Computed values

The band of the Ru-O stretch of OH bonded to Ru (mixed with the Ru-O stretch of O bonded to Ru and Si; one mode per cell) at the reacting site after the step O-Ru(C5H5)* + H2O + H2O → O-Ru(OH)* + CpH + H2O (earlier: RuCp2 binds at O-H and loses Cp as CpH) on α-cristobalite SiO₂(101) with a single-silanol density of 4.9 nm⁻² (cell area 1.6 nm²) was studied in r2SCAN+rVV10 (remark: not checked against measurements; the product may have lower forms; less sure, as it couples to atoms that were held), where its out-of-plane IR intensity per cell equals 9.7 km/mol.